Calculated properties

Au<sub>2</sub>Ga<sub>2</sub>Se<sub>3</sub>S [C2, no. 5] / DFT-r2SCAN / effective mass of holes at an angle of 18° to [10−1]: 1.0 m0 / m* of holes at 22° from the normal to (100): 1.4 m0 / hole mass along the b-axis: 3.3 m0
Cs2Ac2PaS6 [C2/m] / r2SCAN+rVV10 / hole mass along the a-axis: 45 m0
Ca<sub>2</sub>CuO<sub>2</sub>F<sub>2</sub> [I4/mmm, no. 139] / DFT-r2SCAN / valence-band hole effective mass within the ab plane: 0.31 m0
Ba<sub>2</sub>CuWO<sub>6</sub> [I4/mmm, no. 139] / DFT-r2SCAN / valence-band hole effective mass within the ab plane: 4.4 m0 / c-axis hole effective mass: 0.90 m0
C<sub>14</sub>H<sub>8</sub>O<sub>2</sub> [P2<sub>1</sub>/c, no. 14] / r2SCAN+rVV10 / hole mass along the b-axis: 3.8 m0 / hole band mass in a direction inclined at 3° to [001]: 10 m0
Rb3ZnH5 [I4/mcm] / DFT-r2SCAN / valence-band hole effective mass within the ab plane: 1.4 m0 / c-axis hole effective mass: 0.99 m0
K<sub>4</sub>Pm<sub>3</sub>AcO<sub>8</sub> [R-3m, no. 166] / DFT-r2SCAN / valence-band hole effective mass within the ab plane: 1.2 m0 / c-axis hole effective mass: 4.8 m0
K5NaBr6 [C2/m] / r2SCAN+rVV10 / effective mass of holes at an angle of 2° to [101]: 2.9 m0 / hole mass along the b-axis: 3.2 m0 / effective mass of holes at an angle of 2° to [10−1]: 3.2 m0